{"formula": "Pb₄GeS₄Se", "sg": "R3m", "xc": "r2SCAN+rVV10", "average electron effective mass [mₑ]": 0.17}
{"formula": "BaSr3Li3AgAs4", "sg": "Cm", "xc": "MS1", "remark": "doubtful", "average electron effective mass [mₑ]": 0.40}